First-principles data

With r²SCAN with half a core hole, we obtain for an O atom (neighbours Ga at 1.77 Å (which has 4 O), In at 2.13 Å (4 O), In at 2.14 Å (6 O); 2.95 Å from the defect) at an O vacancy (charge 0; the missing O was bonded to 3 Ga; nearest metals Ga at 1.5 Å, In at 2.2 Å, Ga at 2.8 Å, Ga at 2.9 Å and Ga at 3.4 Å) in amorphous In-Ga oxide (In:Ga = 1:2) (1 eV broadening, energy scale calibrated to ZnO's measured peak) (remark: not checked against measurements; a learned potential made the glass) an O K-edge absorption cross section at the 1st of 2 peaks of 0.91 Mb and a σ_abs at O K-edge peak 2 of 2 of 1.03 Mb.

Calculations on ZnO (space group P63mc) (wurtzite structure, in uniaxial strain normal to (10-10), lateral lattice held) with r2SCAN yield a minimum eigenvalue of the acoustic tensor at 15% tensile strain of 30.4 GPa.

With r2SCAN, we obtain for interstitially incorporated Sr in amorphous AlN (Fermi energy at midgap) (remark: not checked against measurements; a learned potential made the glass) a preferred charge state of 2 e.

With HSE06-D3(BJ)//r²SCAN+rVV10, we obtain for the etch step (*Br)(*O)(*OH)2AlBr2 → the surface without it + AlBr3(g) (AlBr3 leaving; once the site has reacted with 3 HBr) on unterminated a-Al2O3 slab (at the Al that starts bonded to O at 1.86, O at 1.92, O at 1.96, Br at 2.42, Br at 2.60 and Br at 2.65 Å, whose 1.92 Å bond breaks, whose 1.86 Å bond breaks, whose 1.96 Å bond breaks, 1.11 nm² cell) (remark: one patch of a glass that a learned potential made) a calculated energy gap Eg of the thin slab with its surface states prior to the reaction of 4.05 eV, a highest occupied level of the slab relative to the vacuum level before reaction of -7.74 eV, a lowest unoccupied level of the slab relative to the vacuum level before reaction of -3.70 eV, a calculated Eg (thin slab with surface states, after the step, any gaseous product desorbed) of 5.29 eV, a vacuum-referenced energy of the slab's highest occupied state after reaction and desorption of any volatile product of -7.61 eV and a bottom of the slab's unoccupied states relative to vacuum at the end of the step, with any evolved gas removed of -2.32 eV.